DFT results

Crystal	Symmetry	Case	Method	Remark	Highest Γ-point phonon frequency [cm-1]
tetragonal Nb5Ru	P4/mmm	-0.8% uniaxial strain along [100]	r²SCAN	without LO-TO splitting	251
orthorhombic CsNaAuBi	Ama2	-	PET-OMAD-S (machine-learned potential)	without LO-TO splitting	174